We ran DFT (r2SCAN) on Al2 Au5 Mg1 in Cmmm, orthorhombic and found that its near-Fermi-level density of states (DOS, window half-width ≈ 0.4 eV) is 0.226 states/eV per atom.
We ran DFT (PBEsol) on Pb4SnSTe4 in Cm (remark: doubtful) and found that its hole effective mass (harmonic mean over directions) is 0.088 mₑ.
When Br4 Pt1 Tl2 in P4/mmm, tetragonal is calculated with DFT (PBEsol), the average electron effective mass is 0.56 mₑ.
We ran r²SCAN+D3(BJ) on a neutral vacancy on the H sublattice (V_H) (2-fold site) in B5 H3 O11 Sr2 in C2, monoclinic (supercell of 42 atoms) and found that its net magnetic moment of the simulation cell (spin only) is 1 μB and its highest spin magnetic moment among all atomic sites is 0.691 μB.
When a Zn atom occupying a Ge lattice site (Zn_Ge) in Al3 Ge2 Pd1 Zr3 in P31m, trigonal (1/6 substitution) is calculated with hybrid DFT (HSE06), the near-Fermi-level density of states (DOS, window half-width ≈ 0.4 eV) is 0.473 states/eV per atom.
We ran hybrid DFT (HSE06) on ordered HfZr0.5Ti0.5N in Amm2, orthorhombic and found that its calculated bandgap energy is 0.00 eV.
When Br1 F6 K1(11-20) in R-3m, rhombohedral (11.5 Å slab) is calculated with optPBE-vdW, the EA is 4.54 eV.
We ran DFT (r2SCAN) on a Hf atom occupying a W lattice site (Hf_W) in scheelite SrWO4 (25% Hf doping) (remark: doubtful: the cells may differ in a second way, such as a distortion that only some of them made, so their differences needn't come from the stated change) and found that its mean dopant-site bond length (CN = 4) is 2.007 Å.
We ran DFT (r2SCAN) on a Sb atom occupying a Te lattice site (Sb_Te) (site 3 of 5) in a sheet of Ga4 In2 Se1 Te5 (1/15 substitution) (remark: doubtful) and found that its substitutional energy is 1.62 eV.
We ran SevenNet-0 (machine-learned potential) on FeSi-type CrGe and found that its atomic volume is 13.6 Å^3/atom.
When Ag2 In5 Sr1 in Immm, orthorhombic is calculated with DFT (PBEsol), the bulk modulus is 53 GPa.
When Co1 Mo1 P1(100) in Pnma, orthorhombic (5.7 Å slab) is calculated with SevenNet-l3i5 (machine-learned potential), the surface energy σ is 2.30 J m⁻².